compound; system; functional; remark; result
amorphous InGaZnO4 with a low mass density of 5.53 g cm⁻³; "In atom (bonded to 6 O; 2.72 Å from the defect) at an O vacancy holding two H (charge +2; as one H on metal and a hydroxyl; the missing O was bonded to 1 In and 2 Ga; nearest metals Ga at 1.7 Å, In at 2.2 Å, Ga at 2.5 Å, Zn at 3.0 Å and Ga at 3.5 Å)"; LAK on r2SCAN geometries; "such values missed their lab check, which had only other elements; a learned potential made the glass"; ¹¹⁵In NMR quadrupolar coupling parameter C_Q 180 MHz
a-InGaZnO (In:Ga:Zn = 3:1:2); "In atom (bonded to 4 O; 3.97 Å from the defect) at interstitial H (charge -1; as H on metal; nearest metals Zn at 1.8 Å, In at 1.8 Å, Ga at 2.3 Å, Zn at 2.6 Å and In at 3.5 Å)"; HSE06 on r2SCAN geometries; "such values missed their lab check, which had only other elements; a learned potential made the glass; usually not the lowest form at this charge"; ¹¹⁵In NMR quadrupolar coupling parameter C_Q -383 MHz
amorphous InGaO_x (In/Ga = 3/1); In atom (bonded to 6 O at 2.10 to 2.31 Å), melt-quench model no. 1, without defects; r2SCAN with semicore states; "such values missed their lab check, which had only other elements; a learned potential made the glass"; ¹¹⁵In NMR quadrupolar coupling parameter C_Q -183 MHz
amorphous In-Ga-Zn oxide (In:Ga:Zn = 2:1:1); "In atom (bonded to 6 O; 3.88 Å from the defect) at an O vacancy holding one H (charge -1; as H on metal; the missing O was bonded to 3 In and 1 Zn; nearest metals Zn at 1.8 Å, In at 2.2 Å, In at 2.7 Å, In at 2.8 Å and In at 3.4 Å)"; LAK on r2SCAN geometries; "such values missed their lab check, which had only other elements; a learned potential made the glass; it may ionize in a larger cell; metals trap two of the electrons, and in HSE06 such forms are almost never as stable as charge +1"; ¹¹⁵In NMR quadrupolar coupling parameter C_Q -235 MHz
amorphous In2O3; "In atom (with a share of the trapped electrons; neighbours O at 2.05, 2.07 and 2.29 Å; nearest metal In at 2.87 Å; 1.62 Å from the defect) at an O vacancy (charge 0; the missing O was bonded to 4 In; nearest metals In at 1.6 Å, In at 1.8 Å, In at 2.2 Å, In at 2.5 Å and In at 3.6 Å)"; HSE06 on r2SCAN geometries; "such values missed their lab check, which had only other elements; a learned potential made the glass"; "¹¹⁵In NMR quadrupolar coupling parameter C_Q -406 MHz; quadrupolar asymmetry parameter η_Q 0.82"
amorphous In-Ga-Zn oxide (In:Ga:Zn = 1:3:2); "In atom (bonded to 6 O; to 5 O without the defect; 2.92 Å from the defect) at interstitial H (charge +1; as a hydroxyl; nearest metals Ga at 2.3 Å, Zn at 2.7 Å, In at 2.7 Å, Ga at 2.9 Å and In at 2.9 Å)"; DFT (r2SCAN); "such values missed their lab check, which had only other elements; a learned potential made the glass"; "¹¹⁵In NMR quadrupolar coupling parameter C_Q 263 MHz; quadrupolar asymmetry parameter η_Q 0.45"